Simulation summary

DFT (PBEsol) run on B₃P₂N (Cmc2₁) finished: Vickers hardness (empirical estimate) = 29.91 GPa, longitudinal speed of sound in a polycrystal = 12.26 km/s, transverse speed of sound in a polycrystal = 7.894 km/s, elastic Debye temperature = 1221 K
GFN1-xTB (tight binding) run on Ge3C5 (P-43m) finished: Vickers hardness (empirical estimate) = 21.50 GPa, longitudinal speed of sound in a polycrystal = 8.525 km/s, transverse speed of sound in a polycrystal = 5.056 km/s, elastic Debye temperature = 764.8 K
DFT (PBE) run on In₂GaP₃ (Cmc2₁) finished: Vickers hardness (empirical estimate) = 5.468 GPa, longitudinal speed of sound in a polycrystal = 5.036 km/s, transverse speed of sound in a polycrystal = 2.853 km/s, elastic Debye temperature = 325.6 K
DFT (PBEsol) run on B₆P₅N (P31m) finished: Vickers hardness (empirical estimate) = 26.74 GPa, longitudinal speed of sound in a polycrystal = 11.75 km/s, transverse speed of sound in a polycrystal = 7.576 km/s, elastic Debye temperature = 1131 K
GFN1-xTB (tight binding) run on In₄SbP₃ (P-43m) finished: Vickers hardness (empirical estimate) = 2.294 GPa, longitudinal speed of sound in a polycrystal = 4.082 km/s, transverse speed of sound in a polycrystal = 1.751 km/s, elastic Debye temperature = 193.5 K
DFT (PBE) run on In₄Sb₃As (P-43m) (remark: doubtful) finished: Vickers hardness (empirical estimate) = 2.039 GPa, longitudinal speed of sound in a polycrystal = 3.254 km/s, transverse speed of sound in a polycrystal = 1.586 km/s, elastic Debye temperature = 162.5 K
DFT (PBEsol) run on GaAlInP₂As (Cm) finished: Vickers hardness (empirical estimate) = 5.951 GPa, longitudinal speed of sound in a polycrystal = 5.445 km/s, transverse speed of sound in a polycrystal = 3.045 km/s, elastic Debye temperature = 356.5 K
r²SCAN+D3(BJ) run on AlGa₃N₄ (P-43m) finished: Vickers hardness (empirical estimate) = 17.44 GPa, longitudinal speed of sound in a polycrystal = 8.130 km/s, transverse speed of sound in a polycrystal = 4.593 km/s, elastic Debye temperature = 682.3 K
DFT (PBEsol) run on Al₄As₃P (P-43m) finished: Vickers hardness (empirical estimate) = 6.152 GPa, longitudinal speed of sound in a polycrystal = 6.203 km/s, transverse speed of sound in a polycrystal = 3.471 km/s, elastic Debye temperature = 408.6 K
DFT (LDA) run on In₄As₃Sb (P-43m) finished: Vickers hardness (empirical estimate) = 3.846 GPa, longitudinal speed of sound in a polycrystal = 3.949 km/s, transverse speed of sound in a polycrystal = 2.106 km/s, elastic Debye temperature = 227.7 K
PET-MAD-S 1.6 (machine-learned potential) run on In4AsP3 (P-43m) finished: Vickers hardness (empirical estimate) = 4.258 GPa, longitudinal speed of sound in a polycrystal = 4.500 km/s, transverse speed of sound in a polycrystal = 2.391 km/s, elastic Debye temperature = 267.2 K
DFT (PBEsol) run on Al₆Sb₂PAs₃ (P31m) finished: Vickers hardness (empirical estimate) = 5.248 GPa, longitudinal speed of sound in a polycrystal = 5.500 km/s, transverse speed of sound in a polycrystal = 3.046 km/s, elastic Debye temperature = 348.2 K
DFT (PBEsol) run on B2PN (Cm) finished: Vickers hardness (empirical estimate) = 33.04 GPa, longitudinal speed of sound in a polycrystal = 12.78 km/s, transverse speed of sound in a polycrystal = 8.215 km/s, elastic Debye temperature = 1315 K
DFT (PBEsol) run on InGa₃AlBP₆ (P1) finished: Vickers hardness (empirical estimate) = 8.158 GPa, longitudinal speed of sound in a polycrystal = 6.405 km/s, transverse speed of sound in a polycrystal = 3.700 km/s, elastic Debye temperature = 456.7 K
DFT (PBE) run on Al₂Ga₂PAs₂Sb (P2) finished: Vickers hardness (empirical estimate) = 5.760 GPa, longitudinal speed of sound in a polycrystal = 5.172 km/s, transverse speed of sound in a polycrystal = 3.009 km/s, elastic Debye temperature = 342.5 K
LAK run on Al4AsP3 (P-43m) finished: Vickers hardness (empirical estimate) = 8.168 GPa, longitudinal speed of sound in a polycrystal = 7.692 km/s, transverse speed of sound in a polycrystal = 4.499 km/s, elastic Debye temperature = 534.8 K